[PBEsol ΔSCF on r2SCAN+rVV10 geometries] 0.25 ML O(hcp)/Ru(0001)-(2×2), surface Ru atom (bonded to O and 9 Ru, and to S of the adsorbate; 1.1 Å below the adsorbate-free surface's top heavy atom) beside intact adsorbed COS, θ = 0.99 nm⁻² (remark: its lab check passed, but had no case like this; partly dissociated, with a bond stretched by over 18%; at best metastable, as a reacted form is lower): Ru 3d5/2 binding energy (referenced to the Fermi level, calibrated to one measured line) = 280.15 eV, Ru 3d5/2 binding energy shift relative to the substrate peak = 0.16 eV